Simulation summary

1. an antiparallel bilayer of CdI2-type CaCl2 on InSe in AbbA BaC stacking, sites lettered from the bottom, anions in capitals, strained to a common lattice: r2SCAN+rVV10 (remark: not checked against measurements) calculated energy gap 2.0 eV
2. stack of two identically oriented WSe2 monolayers with an interlayer registry halfway between AbA BcB and AbA CaC, under +2% biaxial strain, stacking listed bottom to top, anions in uppercase: rev-vdW-DF2 (remark: not checked against measurements; sensitive to the choice of valence shells) energy difference ΔE with respect to the AbA BcB stacking order 17.91 meV per unit cell, spacing of the atomic planes bounding the van der Waals gap 3.272 Å
3. gaseous WO2Cl: PBE0-D3(BJ) permanent electric dipole moment 2.36 D, HOMO energy -7.91 eV, calculated HOMO/LUMO gap, ΔE(H-L) 4.00 eV, vibrational zero-point energy 18.5 kJ mol⁻¹, S°(298 K) 328 J/(mol K)
4. the reaction CN* → C* + N* on Ru/Si-terminated CsCl-type RuSi(110): RPBE//rev-vdW-DF2 transition-state energy relative to the adsorbed reactant 2.62 eV
5. TiSi2O6 glass, reaction Ti-O + H2O → Ti-OH + H-O of one molecule with one Ti-O bond, search over bonds of this kind, lowest result: r2SCAN+rVV10 (remark: barely checked against measurements; a learned potential made the glass; probably about 0.2 eV too low, to judge by coupled cluster on molecules; the search is unsure in glasses with a metal) ΔE‡ (relative to the separated gas molecule and glass) -0.59 eV
6. the reaction CH2C(C)CH* → CH2C(C)C* + H* on Ru(10-15): rev-vdW-DF2 C-H separation at the saddle point for the dissociating bond 1.65 Å, abs(ν_imag) at the TS, rigid slab 807 cm⁻¹, net Bader charge of the adsorbate at the transition state -1.12 e, ZPE correction to E_a,fwd -0.16 eV
7. reaction EtCpH* → (EtCp)* + H* on Ni-terminated δ-Ni2Si(100) (axes b < a < c), EtCpH: 1-ethylcyclopentadiene: optB88-vdW//rev-vdW-DF2 (remark: not checked against measurements) reaction energy at infinite separation of the adsorbed species 0.29 eV
8. CHCHCHCCHCHO(ads) → CHCHCHCCHCO(ads) + H(ads) on the Ir(111) surface: rev-vdW-DF2 C-H separation at the saddle point for the dissociating bond 1.34 Å, abs(ν_imag) at the TS, rigid slab 114 cm⁻¹, net Bader charge of the adsorbate at the transition state -0.55 e, ZPE correction to E_a,fwd -0.10 eV
9. breaking of the B-F bond on acid hydrolysis of the [B(OH)3-F]⁻ anion by H3O⁺ in water, 1 M etchant, +3 explicit H2O, dissociative route: r2SCAN-D4/SMD//B3LYP-D4 (remark: this method missed its lab check; the change with temperature is unreliable) log10 of the Eyring rate constant per bond (s⁻¹) at 80 °C and 1 M etchant 7.2, log10 of the Eyring rate constant per bond (s⁻¹) at 160 °C and 1 M etchant 7.7
10. oxidation of the Ga–Sb bond in the GaSb cluster model Ga(OH)2(H2O)-SbH2 by H2O2 in aqueous solution, stepwise oxidative pathway, 1 M etchant, 3 added explicit waters: ωB97M-V/SMD//B3LYP-D4 (remark: this method missed its lab check; B3LYP-D4 and ωB97M-V disagree, so the saddle may be misplaced; probably too high, as this functional overestimates saddles with a long O-O bond; the metal has fewer neighbors than in many solids, so may react far more easily than its film; the metal may hold too few waters; ωB97M-V's barriers on metals are below measured ones) Gibbs energy of activation at 25 °C taken as the largest increase from the reactants or any preceding minimum 108.6 kJ mol⁻¹, log10 of the Eyring rate constant per bond (s⁻¹) at 25 °C and 1 M etchant -6.2
11. zinc-blende SiGe, vacancy–fluorine defect pair (Va_Ge–F_i), alloy with ordered site occupancy, spin-only moment 2 μ_B at charge state -1, 1 μ_B at charge state -2: r²SCAN (remark: the spin is unsure; one charge would lose its carrier to a band; such energies were too low in their lab check) vertical excitation energy from the defect level to the CBM, initial charge state -2 0.10 eV, classical (Franck-Condon) emission energy for radiative hole capture at charge -2 0.68 eV
12. gas-phase reaction Al(CH3CH(CH2)CH3)2(CH3) → AlH(CH3CH(CH2)CH3)(CH3) + CH3C(CH2)CH3: ωB97M-V//PBE0-D3(BJ) (remark: this method missed its lab check on main-group barriers) one-step enthalpy of activation, 298 K 105.4 kJ mol⁻¹
13. gas-phase dissociation IrCp(CO)(PH3)⁺ → IrCp(CO) + PH3⁺: ωB97M-V//ωB97X-D3(BJ) (remark: not checked against measurements; a ground state's spin is unsure) dissociation energy at 0 K 5.63 eV
14. wurtzite ZnO, tin–vacancy defect pair (Sn_Zn–Va_Zn), charge +2, spin 1, about Cs symmetry, nucleus: Zn with 4 O at 1.97 to 1.98 Å, 3.55 Å from the atom with the most spin, mean of 2 alike: DD-PBE0 on HSE06 geometries (remark: the isotropic part lacks core polarization) a_iso(⁶⁷Zn) -1.01 MHz, axial hyperfine parameter b(⁶⁷Zn) (where A∥ = a + 2b) 0.07 MHz
15. H at an interstitial site in amorphous In-Ga-Zn oxide (In:Ga:Zn = 1:1:2 at. ratio), 162-atom model no. 6: DD-PBE0 + transition-state theory with r2SCAN prefactors (remark: a learned potential made the glass; the activation energy is too high, to judge by measurements) log10 of the defect diffusivity in cm²/s, charge +1, 100 °C -18.1, log10 of the defect diffusivity in cm²/s, charge +1, 200 °C -14.4, log10 of the defect diffusivity in cm²/s, charge +1, 300 °C -12.1, log10 of the defect diffusivity in cm²/s, charge +1, 400 °C -10.5
16. neutral O atom interacting with a neutral Ag atom in vacuum, ΔE = E_pair − ΣE_atom, lowest electronic state identified: scalar-relativistic r2SCAN (remark: not checked against measurements) E_int at R = 1.1 Å 29.81 eV, E_int at R = 1.2 Å 17.21 eV, E_int at R = 1.3 Å 9.308 eV, E_int at R = 1.4 Å 4.394 eV, E_int at R = 1.5 Å 1.389 eV, E_int at R = 1.6 Å -0.404 eV
17. N_O defect in a-In-Ga-O (In/Ga = 1/2), parent site O, CN = 3: Ga (1.84 Å), In (2.11 Å), In (2.19 Å): HISS (remark: a learned potential made the glass; not checked against measurements, and a related check on crystals missed; a single hole may be bound too weakly; one site in one model; includes a lasting rearrangement of the glass) (+/0) level's depth below the conduction band minimum 1.24 eV, (+/0) level relative to the valence band maximum 2.77 eV
18. Ti-substituted ZnO (P63mc, Zn-site dopant fraction 2.78%, dopant concentration 1.2×10²¹ cm⁻³), regularly spaced neutral dopants, constrained to the pristine r2SCAN cell, no SO coupling: r²SCAN (remark: not checked against measurements) electron–dopant scattering potential (rms matrix element × cell volume) for states 0.60 Å⁻¹ apart and 1.05 eV from the band edge 23 eV Å³
19. vacant O site near the boundary between non-crystalline Al2O3 and non-crystalline InGaZn4O7, d = 5.0 Å from interface 1 into a-InGaZn4O7, first shell 1 Ga / 3 Zn: HISS (remark: one site in one model; the glass itself may hold the carrier; includes a wider rearrangement of the stack; a lower structure may be missing; the same calculation in HSE06 missed its lab check) +2/0 CTL referenced to the VBM of amorphous InGaZn4O7 2.45 eV
20. cubic Cu (space group No. 225), substitutional-interstitial Mg-C pair (Mg on the Cu site), 108-site supercell, pair separation 3.03 Å, 3 common host neighbors, C coordinated by 6 Cu: r²SCAN relaxation volume difference ΔΩ_rel (pair minus sum of isolated defects) 0.3 Å^3, maximum host-atom displacement 0.17 Å, partial charge on magnesium from Bader analysis 1.54 e, nearest Mg–Cu separation 2.58 Å, displacement of Mg from the ideal lattice site 0.01 Å, partial charge on carbon from Bader analysis -0.96 e
21. gaseous Ru(O2CH), name: (formato)ruthenium: r2SCAN-D4//ωB97X-D3(BJ) (remark: the doublet is spin-contaminated, so the true gap may differ much) doublet–quartet electronic energy gap (E_D − E_Q) 0.46 eV
22. oxygen vacancy in amorphous mixed Ga–Zn oxide, metal ratio Ga:Zn = 5:1, sample-averaged value: DD-PBE0 + transition-state theory with r2SCAN prefactors (remark: a learned potential made the glass; not checked against measurements) E_a from an Arrhenius fit of the defect diffusivity over 100–400 °C, charge state +2 1.65 eV
23. CH2CHCHC_ads on molybdenum (110): optB88-vdW//rev-vdW-DF2 (remark: the same calculation in rev-vdW-DF2 missed its lab check) reaction energy of formation from gaseous CH4 and gaseous H2 2.65 eV
24. InGaZnO4 in a low-density amorphous state at 5.24 g/cm³, O atom (neighbours Ga at 1.82 Å (which has 4 O), In at 2.15 Å (6 O), In at 2.18 Å (5 O)), quenched structure 4, no defects: HSE06 ΔSCF on r2SCAN geometries (remark: not checked against measurements; a learned potential made the glass) XPS chemical shift ΔE_b of the O 1s level relative to its mean in the defect-free film -0.52 eV
25. gas-phase dissociation RhCp(CO)(py)⁻ → RhCp(py)⁻ (rearranged) + CO, py: pyridine: ωB97M-V//ωB97X-D3(BJ) (remark: not checked against measurements) dissociation energy at 0 K 1.11 eV
26. gas-phase reaction AlBr2I → AlBr2 + I: a collision-limit estimate on r2SCAN-D4//PBE0-D3(BJ) with Lindemann falloff (remark: not checked against measurements) log10(k_max / s⁻¹) at 300 °C in 100 Pa N2, with k_max an upper bound on the rate constant -15.5
27. W-doped t-HfO2 (P42/nmc) with 6.25% of cation sites substituted and 3.12% of cation sites vacant for charge compensation, relaxed lattice parameters and positions (zero stress), one Hf29W2O64 SQS, no configurational averaging: HSE06 on r2SCAN+rVV10 geometries (remark: the same calculation in r2SCAN+rVV10 missed its lab check; the tetragonal cell is distorted, and is tetragonal only on average) relative energy with respect to the ferroelectric Pca2_1 phase 16.5 meV per formula unit
28. hydroxylated α-cristobalite SiO2(101) (4.9 OH/nm², single silanols), etch step (*O)3Si(CF3) + H2O(g) → (*O)2Si(CF3)(OH) + *OH (H2O breaking the Si-O back bond), 1.63 nm² surface cell: HSE06-D3(BJ)//r2SCAN+rVV10 with a CCSD(T) cluster correction (remark: not checked against measurements) pre-reaction adsorption energy (negative = favorable) -0.52 eV, reaction energy from separated reactants to product 0.10 eV
29. AlH2Cp adsorbed on Al-terminated θ-CuAl2(001): detailed balance with unit sticking on rev-vdW-DF2 (remark: this method missed its lab check on binding energies) base-10 logarithm of the desorption rate constant in s⁻¹ at 200 °C -0.5, base-10 logarithm of the desorption rate constant in s⁻¹ at 300 °C 2.6, base-10 logarithm of the desorption rate constant in s⁻¹ at 400 °C 4.7
30. adatom of O on free-standing monolayer MoS2 (2H) under 2% biaxial compression: HSE (remark: such sites, shapes and spins missed their lab check) net magnetic moment from spin at q = 0 0.0 μB, d(O–S) to the nearest neighbour at q = 0 1.46 Å, Δz of O above the outermost atomic plane (q = 0) 1.37 Å, Bader charge of O for the defect in charge state 0 -1.25 e, net magnetic moment from spin at q = -1 1 μB, d(O–S) to the nearest neighbour at q = -1 1.47 Å
31. neutral Si atom interacting with a neutral Os atom in vacuum, lowest electronic state found, unrestricted calculation: scalar-relativistic ωB97M-V (remark: unlike r2SCAN's) net unpaired electron count at an internuclear distance of 0.6 Å 0.00
32. gaseous SnCl2(NCMe), name: (acetonitrile)dichlorotin: ωB97X-D3(BJ) Hirshfeld charge of the tin atom 0.44 e, Hirshfeld charge on each Cl atom -0.28 e, Hirshfeld charge on the acetonitrile ligand 0.11 e